| compound | space group | system | functional | electron affinity [eV] |
|---|---|---|---|---|
| Zn3S2Te(100) surface | #44 | 9.9 Å film | LDA | 4.02 |
| Cs2PoAt6(111) surface | #225 | 13.8 Å film | HISS | 4.16 |
| Ba2CN2Br2 | C2/m | (010) surface, 6.9 Å film | HSEsol | 1.37 |
| LaCrS3 | Pnma | (001) surface, 13.0 Å film | optB88-vdW | 4.34 |
| Li2UBr6(010) surface | #12 | 11.7 Å film | r2SCAN+SOC | 4.96 |
| MgCdZn2Te4 | P3m1 | (11-20) surface, 8.8 Å film | LDA | 3.58 |
| Ca2WO5(001) surface | #5 | 10.7 Å film | BLYP | 1.39 |
| Y2Se2Te(100) surface | #71 | 8.4 Å film | PBEsol | 3.55 |